Computed values

Crystal & Symmetry & Case & Method & Remark & Result \\
\hline
amorphous HfO$_{2}$ with 6.7 OH/nm² & - & reaction Ti(NMe2)4 → Ti(NMe2)3* + NMe2* (Ti(NMe2)4 = tetrakis(dimethylamido)titanium), A = 1.19 nm² per cell & HSE06-D3(BJ)//r2SCAN+rVV10 & not checked against measurements; one patch of a glass that a learned potential made & reaction energy (from the separated reactants to the adsorbed products) -0.78 eV \\
*SiHI$_{2}$ → *SiI$_{2}$ + *H on the Ni/Si-terminated NiSi(111) facet & - & - & RPBE//rev-vdW-DF2 & the surface itself rearranges; no saddle, as the path falls straight to the products & energy of the proposed path's top above the adsorbed reactant 0.26 eV \\
uncovered (110) face of molybdenum & - & surface Mo atom (bonded to 10 Mo, and to C and Ga of the adsorbate; 0.1 Å above the adsorbate-free surface's top heavy atom; one of 2 alike) beside the adsorbed product of the step GaMe3 → GaMe2* + Me*, θ = 0.89 nm⁻² & r2SCAN on r2SCAN+rVV10 geometries & the product may have lower forms & Bader charge of Mo (ground state) 0.24 e; Bader charge of Mo (with the core hole, counting its charge) -0.22 e; range of the initial-state Mo 3d5/2 shifts over the like atoms (highest less lowest) 0.08 eV \\
CH$_{3}$CHC/NiSi$_{2}$(111) (Si-terminated) & - & - & rev-vdW-DF2 & - & shortest bond from adsorbate C to surface Si 1.95 Å; shortest bond from adsorbate C to surface Ni 2.02 Å; C-C bond length within the adsorbate 1.52 Å; C-H bond length within the adsorbate 1.10 Å \\
amorphous In-Ga-Zn-O (In:Ga:Zn = 1:1:4) & - & In atom (bonded to 5 O; 3.91 Å from the defect) at an O vacancy (charge 0; the missing O was bonded to 1 In, 1 Ga and 1 Zn; nearest metals Ga at 1.4 Å, Zn at 1.5 Å, In at 2.8 Å, Ga at 3.3 Å and Zn at 3.5 Å) & LAK on r2SCAN geometries & such values missed their lab check, which had only other elements; a learned potential made the glass; the sign means little, as η is near 1 & quadrupole coupling C_Q of ¹¹⁵In 139 MHz \\
Ti$_{2}$N & P4$_{2}$/mnm, No. 136 & F$_{\mathrm{i}}$ center, lowest-energy site, F coordinated by 6 Ti and 2 N, relative to gas-phase F$_{2}$ & r2SCAN+rVV10 on rescaled r2SCAN geometries & not checked against measurements & solution energy (without zero-point energy) -2.98 eV; solution energy (with zero-point energy from r2SCAN) -2.96 eV \\
acac-release step BHOC(CH$_{3}$)(CHC(CH$_{3}$)(O))* ⟶ acac* + BH* at the Rh(211) surface & - & acac: acetylacetonate & harmonic transition-state theory on RPBE//rev-vdW-DF2 & further bonds break past the saddle & log10 of the backward rate constant in s⁻¹ (300 °C, per site at unit coverages) 3.8 \\
Si$_{2}$CN$_{4}$ & Aea2, No. 41 & Al$_{\mathrm{Si}}$ center & r2SCAN with HSE06 band edges & a further charge may be stable; this method missed its lab check & highest stable charge 0.00 e; lowest stable charge -1 e \\
oxygen at an interstitial site near the junction of orthorhombic-phase HfO$_{2}$(100) and amorphous SiO$_{2}$ & - & 1.3 Å into the amorphous SiO2 from interface 1, bonded to 1 O + 1 Si at charge 0, bonded to 1 Hf + 1 Si at charge -2 & TASK & one site in one model; a metastable level in HSE06; the same calculation in HSE06 missed its lab check & transition level above valence band of orthorhombic HfO2 (0/-1) 1.73 eV; transition level above valence band of orthorhombic HfO2 (-1/-2) 0.60 eV \\
amorphous SiO$_{2}$ with a methylated surface, used as a model of SiOCH, having 2.8 Si-CH$_{3}$ and 1.4 OH per square nanometer & - & reaction O-[C4H12NSi]* + MoCl5 → O-MoCl4* + [C4H12NSi]Cl at a full inhibitor layer of bis(dimethylamino)dimethylsilane (bound by SiMe2(NMe2)2 + H* → SiC4H12N* + C2H7N; 0.7 per nm²), A = 1.45 nm² per cell & r2SCAN+rVV10 & one patch of a glass that a learned potential made; the slab may have a lower form & Bader charge of the reacting O atom at the transition state -1.49 e; Bader charge of the reacting Si atom at the transition state 2.89 e; Bader charge of the reacting Mo atom at the transition state 2.18 e; Bader charge of the reacting Cl atom at the transition state -0.55 e \\
SiMe3Cl adsorbed on bare TiN(111), ending in Ti & - & not dissociated, surface concentration 1.08E14 cm-2 & vdW-DF2 & at best metastable, as a reacted form is lower in r2SCAN+rVV10 & shortest bond from adsorbate Cl to surface Ti 2.62 Å \\
clean (110) facet of W & - & (cyclopentadienyl)tris(dimethylamido)hafnium adsorbed on a full inhibitor layer of (dimethylamino)trimethylsilane (bound by SiMe3(NMe2) → SiC5H14N* + ½ H2; 2.0 per nm²), less one molecule per cell,, A = 1.48 nm² per cell & transition-state theory on r2SCAN+rVV10 & not checked against measurements; with estimated vibrations & Arrhenius activation energy of molecular desorption (250 °C) 2.27 eV; log10 of the prefactor of molecular desorption in s⁻¹ (250 °C) 24.0; log10 of the rate constant of molecular desorption in s⁻¹ (150 °C) -3.1; log10 of the rate constant of molecular desorption in s⁻¹ (250 °C) 2.1; log10 of the rate constant of molecular desorption in s⁻¹ (350 °C) 5.6 \\
Si(111), with one H on each top Si atom & - & etch step (*Si)SiHF2 → *SiH + SiF2(g) (SiF2 leaving), 1.15 nm² cell & ωB97M-V//r2SCAN+rVV10 with a CCSD(T) cluster correction & r2SCAN+rVV10 missed its lab check on barriers & activation barrier 2.45 eV; reverse barrier (from the adsorbed products) 0.93 eV \\
amorphous Ta2O5 with 4.7 OH per nm² & - & reaction HfCpCl3 → Hf(C5H5)Cl2* + Cl* (HfCpCl3 = trichloro(cyclopentadienyl)hafnium), 1.27 nm² cell, gas at 10 Pa & transition-state theory on HSE06-D3(BJ)//r2SCAN+rVV10 & r2SCAN+rVV10 missed its lab check on sticking probabilities; includes a surface proton's move; one patch of a glass that a learned potential made; the product can fall back, so it assumes a further step that takes 1 s; the saddle may be that of another motion; the slab has a lower form & log10 of the net rate per site in s⁻¹, ignoring competing reactions (150 °C) -1.9; log10 of the net rate per site in s⁻¹, ignoring competing reactions (250 °C) -1.4; log10 of the net rate per site in s⁻¹, ignoring competing reactions (350 °C) -1.0; log10 of the net rate per site in s⁻¹, ignoring competing reactions (450 °C) -1.1 \\
5-layer stack of BN in Ab Bc Ab Ca Ac stacking & - & bottom-up stacking notation, uppercase anions & HSE06 on r2SCAN+rVV10 geometries & not checked against measurements & computed band gap 5.51 eV \\
neutral loss of RhCl from rearranged gaseous RhHCl⁺ yielding H⁺ & - & - & ωB97M-V//ωB97X-D3(BJ) & not checked against measurements & dissociation energy at 0 K 8.05 eV \\
the gas-phase dissociative ionization e⁻ + ScCl2 → ScCl + Cl⁺ + 2 e⁻ & - & - & PBE0-D3(BJ)//ωB97X-D3(BJ) & not checked against measurements; a ground state's spin is unsure & thermochemical threshold energy at 0 K 17.94 eV \\
Al(CH$_{3}$)Cl$_{2}$ on Al/Sc-terminated Al$_{3}$Sc(111) & - & - & r2SCAN+rVV10//rev-vdW-DF2 & the same calculation in rev-vdW-DF2 missed its lab check & adsorption energy (negative if bound) -1.76 eV; formation energy (against Al(s), CH4(g), HCl(g) and H2(g)) -3.30 eV \\
amorphous In-Ga-Zn-O (In:Ga:Zn = 4:2:3) & - & O atom (neighbours Ga at 1.82 Å (which has 4 O), Ga at 1.85 Å (4 O), In at 2.07 Å (5 O); 2.33 Å from the defect) at an O vacancy (charge +2; the missing O was bonded to 2 In, 1 Ga and 1 Zn; nearest metals Ga at 2.0 Å, In at 2.1 Å, In at 2.5 Å, Zn at 2.6 Å and Zn at 3.2 Å) & r2SCAN with half a core hole & such values missed their lab check; a learned potential made the glass & shift of the onset of the O K-edge absorption (relative to the same atom without the defect) 0.25 eV; shift of the centroid of the O K-edge absorption (relative to the same atom without the defect) 0.43 eV \\
4H-SiC & - & (Cl$_{\mathrm{C}}$ + N$_{\mathrm{C}}$) complex, 4H polytype, charge +2, C1 symmetry, atom: the defect's N, with 3 Si as neighbours & HSE06 at r2SCAN's lattice & - & single-atom (Einstein) wavenumber (stiffest axis, with all other atoms held) 796 cm-1 \\
gas-phase reaction Zr(OMe)4(PMe3) → Zr(OMe)4 + PMe3 & - & - & a collision-limit estimate on CCSD(T)//PBE0-D3(BJ) & not checked against measurements; at the collision or kT/h limit & log10 of an upper bound on the high-pressure rate constant in s⁻¹ (300 °C) 13.1 \\
amorphous In-Ga-Zn oxide (In:Ga:Zn = 3:1:1) & - & Ga atom (neighbours O at 1.83, 1.83, 1.91 and 1.92 Å; H at 1.95 Å; nearest metal Ga at 3.04 Å; 1.95 Å from the defect) at interstitial H (charge 0; as H on metal; nearest metals In at 1.9 Å, Ga at 2.0 Å, Zn at 2.4 Å, In at 3.5 Å and Zn at 3.6 Å) & r2SCAN & a learned potential made the glass; the structure isn't a minimum in HSE06; this form is never the stable one in HSE06 & net s spin on the atom (in its PAW sphere) -0.008 electrons; net p spin on the atom (in its PAW sphere) 0.000 electrons; net d spin on the atom (in its PAW sphere) 0.017 electrons \\
C & Fd-3m & interstitial H, net spin 0 μB at charge +1 and 1 μB at charge 0 & HSE06 & from an extrapolated curve; such barriers missed their lab check, and real ones can be far lower & classical capture barrier from the configuration-coordinate curves (electron capture at charge +1) 0.62 eV \\
bare W(110) surface against a hydroxylated ZrO$_{2}$($\bar{1}$11) surface of the monoclinic phase, with 4.5 bridging OH per nm² & - & initial uptake of tetrakis(dimethylamido)hafnium after the inhibitor butanal (100 Pa; a layer with a one-molecule gap in each cell wherever it stays), precursor pressure of 10 Pa & transition-state theory on r2SCAN+rVV10 (no better than guessing on published processes) & this method missed its lab check on sticking probabilities; first steps on ideal surfaces, not a film's selectivity; the limits are for a further step that takes 1 s or no time; this approach missed its lab check on selectivity; uptake on W(110) may be too high; uptake on ZrO2 is rough & lower limit of log10 of the uptake rate on W(110) over that on ZrO2 (150 °C) -4.1; lower limit of log10 of the uptake rate on W(110) over that on ZrO2 (250 °C) -5.4; lower limit of log10 of the uptake rate on W(110) over that on ZrO2 (350 °C) -6.2; upper limit of log10 of the uptake rate on W(110) over that on ZrO2 (150 °C) -1.2; upper limit of log10 of the uptake rate on W(110) over that on ZrO2 (250 °C) -3.0; upper limit of log10 of the uptake rate on W(110) over that on ZrO2 (350 °C) -4.3 \\